{"formula": "(2×2) reconstruction of clean GaAs(111)B", "case": "neutral Ge atom on Ga's site, 1.66 nm² cell", "xc": "RPBE//r²SCAN+rVV10", "remark": "r2SCAN+rVV10 missed its lab check; a structure isn't fully relaxed; includes a rearrangement of the surface; its electronic state is in doubt", "segregation energy from the sixth to the fourth atomic layer, negative if favourable [eV]": -0.15}